formula; space group; functional; formation energy [eV/atom]
CuPt-ordered InGaAs₂; -; r2SCAN+rVV10; -0.37
PdAuRe₂N₄; Pmm2; DFT-r2SCAN; -0.11
AcSBr; P2₁/c; r2SCAN+rVV10; -2.49
Nb₂F₅; Im3̄m; DFT-r2SCAN; -3.04